Computed values

Task: estimate the transition-state theory on ωB97M-V//r²SCAN+rVV10 result for the reaction O-Ta(NMe2)4* + H2O → O-Ta(NMe2)3(OH)* + HNMe2 (co-reactant's ligand exchange; following O-H* + Ta(NMe2)5 → O-Ta(NMe2)4* + HNMe2; the grafted Ta is bonded to one O of the surface) on low-cristobalite SiO₂(101) with 4.9 single silanol groups per square nanometre (1.63 nm² simulation cell) (remark: r2SCAN+rVV10 missed its lab check on barriers).
Answer: log₁₀ of the rate of crossing the barrier from the gas, per free site, in s⁻¹, at p = 1 Torr and T = 200 °C 5.1, log₁₀ of the rate of crossing the barrier from the gas, per free site, in s⁻¹, at p = 1 Torr and T = 300 °C 4.5, log₁₀ of the rate of crossing the barrier from the gas, per free site, in s⁻¹, at p = 1 Torr and T = 400 °C 4.1, log10 of the rate constant in s⁻¹ from the adsorbed state at 100 °C 9.0, log10 of the rate constant in s⁻¹ from the adsorbed state at 200 °C 9.7 and log10 of the rate constant in s⁻¹ from the adsorbed state at 300 °C 10.1